First-principles data

Crystal; System; Theory; Remark; E_TS − E_IS, with the reactants adsorbed separately as the initial state [eV]
reaction acac* + HI* → Hacac* + I* on Ru(0001); Hacac: acetylacetone (enol), acac: acetylacetonate; optB88-vdW//rev-vdW-DF2; "the same calculation in rev-vdW-DF2 missed its lab check; a lower minimum lies just before the saddle; the top lies below the separated reactants or products"; -0.07
surface reaction between Al(CH3)2* and MoO2Cl2* giving Al(CH3)2Cl* and MoO2Cl* on molybdenum (321); -; optB88-vdW//rev-vdW-DF2; "the same calculation in rev-vdW-DF2 missed its lab check; the barrier may be too low, as DFT didn't follow the whole path; a much lower path may exist"; 1.86